DFT results

| Compound | Symmetry | Functional | Result |
|---|---|---|---|
| YZrIrO₆ | Pca2₁ | HSE | calculated Eg (direct) 1.78 eV; density ρ 7.04 g/cc |
| Ba₂Sm₂MnFe₃O₁₁ | P1 | r²SCAN | formation enthalpy -2.60 eV atom⁻¹ |